| Formula | Symmetry | Case | Theory | Remark | E_f(q = +1, E_F = E_VBM) [eV] | E_f(q = -1, E_F = E_VBM) [eV] |
|---|---|---|---|---|---|---|
| bismuth tetroxide | C2/c | H interstitial, μ_i fixed by the host's decomposition phases | r²SCAN with HSE06 band edges | further charges may be stable | -1.36 | 3.10 |
| AlGaCu2Se2S2 | C2 | Mg at the Cu position, 2a site (0, 0, 0), most favorable growth conditions for the defect | r²SCAN with HSE06 band edges | further charges may be stable | -0.56 | 3.64 |